{"formula": "LaSn3Si3", "sg": "P-3", "xc": "DFT-r2SCAN", "average volume per atom [Å^3/atom]": 24.4}